Simulation summary

## amorphous Ga-Zn oxide (Ga:Zn = 2:1), Ga atom (with a share of the trapped electrons; neighbours O at 1.89 and 1.90 Å; H at 1.58 Å; nearest metal Ga at 2.40 Å; 1.3 Å from the defect) at an O vacancy holding one H (charge -1; as H on metal; the missing O was bonded to 2 Ga and 1 Zn; nearest metals Ga at 1.3 Å, Ga at 2.0 Å, Zn at 2.1 Å, Ga at 3.1 Å and Ga at 3.3 Å)
DFT-r2SCAN results
remark: a learned potential made the glass; metals trap two of the electrons, and in HSE06 such forms are almost never as stable as charge +1
n_s(defect) − n_s(no defect) within the same atom's sphere: 0.14